Calculated properties

At the HSE06 level, SnIn (#187) shows a N(E) within ~0.2 eV of E_F of 0.498 states/eV per atom.
According to HSE06, MoSc2S (#166) has a magnetic moment of 0.49 μ_B/atom.
According to HSE06, Ni3La2 (#164) has a heat of formation of -0.20 eV atom⁻¹.
At the PBEsol level, HgBaSi (#194) shows a K_0 of 49 GPa.
According to r2SCAN, Al2Ni3PdTa2 (#156) has a density of 10.35 g cm⁻³, an average nearest-neighbor distance of 2.461 angstrom, a unit-cell parameter a of 4.065 angstrom, a lattice constant c of 7.832 angstrom and a ⟨d⟩ from the Ta site to its 14 NNs of 2.833 angstrom.
According to PET-MAD-S 1.6 (machine-learned potential), AlHf7N2 (#225) (lattice parameters set to Ti7AlN2 values) has a K_0 of 338 GPa.
At the HSE06+D3(BJ) level, YBrClI (#2) (under uniaxial strain of -1% in the [010] direction) shows a computed minimum direct band gap of 3.496 eV and a hole conductivity effective mass (directional harmonic mean) of 0.738 mₑ.
At the HSE06 level, Au2InSb (#123) (under uniaxial strain of +0.5% in the [100] direction) shows a computed electronic band gap of 0.00 eV.
According to r2SCAN+rVV10, HgRhF6 (R-3) has a heat of formation of -1.70 eV atom⁻¹.
At the r2SCAN level, Ga7As4Sb3 (#146) shows an electron band mass of 0.03 mₑ.
According to PBEsol, Ge3SbO4F3 (P1) has a computed minimum direct band gap of 2.485 eV.
According to r2SCAN, FeRh4In5 (P4/mmm) has a volume per atom of 16.5 Å3/atom.
According to r2SCAN, Pd2SnTe3Se3 (#156) has a computed electronic band gap of 0.00 eV.
According to PBEsol, ScAgHfS4 (Imma) (-2% uniaxial strain along [010]) has a total energy per atom referenced to zero strain of 1.755 meV per atom and a tension-positive uniaxial stress of -1.308 GPa.
According to PET-OMat-S (machine-learned potential), SrPdTe (I41md) has a heat of formation of -1.13 eV atom⁻¹.
At the HSE06 level, corundum-type diindium trioxide (under uniaxial strain of -1.5% in the [1-100] direction) shows a mean ε_trans of 0.550 %.